{"formula": "diamond cubic Si", "sg": "Fd-3m", "case": "Sb on Si's site next to a vacancy of Si, charge 0, spin 1/2, about Cs symmetry", "xc": "r²SCAN on HSE06 geometries", "remark": "the ground state is unsure", "net unpaired spin on all antimony atoms combined [electrons]": 0.02, "net unpaired spin on all silicon atoms combined [electrons]": 0.98}